Computed values

rev-vdW-DF2 predicts that an ordered monolayer of the phosphonic acid C6H2F5O3P (R-PO(OH)2 → RPO3H* + ½ H2, R = pentafluorophenyl) on bare Rh(111) (2.68 molecules per nm², 1 per cell) (remark: this kind of calculation missed its lab check) has a monolayer thickness (from the uncoated surface's top atom to the molecules', not counting H) of 8.7 Å.